First-principles data

crystal  symmetry  system  theory  remark  result
Cd1 Co2 O3  C2/m  +2% biaxial strain in the (001) plane  PBE  -  lattice parameter a 5.656 Å; b-axis length 3.198 Å; cell length c 7.226 Å; crystal density 7.072 g/cm³; average nearest-neighbor distance ⟨d_NN⟩ 2.131 Å; shortest bond length from Cd to its first coordination sphere 2.372 Å
S2 W1  -  freestanding sheet, +2% biaxial strain in its plane  r2SCAN  without LO-TO splitting  top zone-centre optical mode 425 cm⁻¹
Bi3SbTe6  R3m  +2% biaxial strain in the (0001) plane, other dimensions held  MACE-MPA-0+D3(BJ) (machine-learned potential)  -  E(ε) − E(0) 7.315 meV atom⁻¹; half-trace of the in-plane stress tensor (compression negative) 1.678 GPa
Al1 Rh1  R-3m  -  PET-OMat-S (machine-learned potential)  -  K_0 167 GPa
KSbSe2  P2/c  -4.5% biaxial strain in the (100) plane  PBE  -  lowest ω_opt(Γ) (< 0 if imaginary) 24.56 cm⁻¹
Ca1 Cu2 Se4 Sn1  I-42m  -  MACE-MPA-0 (machine-learned potential)  -  formation energy from the elements -0.65 eV per atom
In3 La2 Pb1 Sn2  Pmmm  -  PET-MAD-S 1.6 (machine-learned potential)  -  Voigt–Reuss–Hill shear modulus 23.94 GPa; VRH-averaged elastic modulus E 60.62 GPa
ordered PbZr0.5Ti0.5O3  Amm2  -  PBE  -  cell volume per atom 14.5 Å³ per atom
Hf2 N3 Nb1  P-3m1  -  PBE  -  density of states within about 0.2 eV of the Fermi energy 0.339 states/eV per atom
C2 In1 Nb1  P63mc  +1.2% biaxial strain in the (11-20) plane  PBEsol  -  calculated bandgap energy 0.43 eV
P1 Pb1 S1 Y1  P4/mmm  -1.5% biaxial strain in the (001) plane  PBE  without LO-TO splitting  top zone-centre optical mode 219 cm⁻¹
Si4 Ta1 Ti2 V1  Pmm2  -  PBE  -  formation energy from the elements -0.38 eV per atom